Computed values

According to DFT (r2SCAN), Ba2AlO3F (P4/nmm) has an average Bader volume of Ba of 22.4 Å³, an average Bader volume of Al of 3.7 Å³, an average Bader volume of O of 13.9 Å³ and an average Bader volume of F of 15.6 Å³.
According to r2SCAN+U+rVV10, RbCuMnCl5 (C2/c, No. 15) has a principal component of the electric field gradient at the rubidium site of 3.57 ×10²¹ V/m², a quadrupole asymmetry parameter for rubidium of 0.12, a Rb quadrupolar coupling constant CQ (absolute value) of 11.5 MHz, a highest NQR transition frequency for Rb of 5.77 MHz, a principal component of the electric field gradient at the copper site of -14.7 ×10²¹ V/m² and a quadrupole asymmetry parameter for copper of 0.00.
According to DFT (r2SCAN), BaCu6Te6S (P2, No. 3) has a formation energy from the elements of -0.4 eV atom⁻¹.
According to DFT (r2SCAN), NiRu2Pt8 (C2/m, No. 12) has a volume scaling exponent of the magnetic moment of 4.63 and a K of 260 GPa.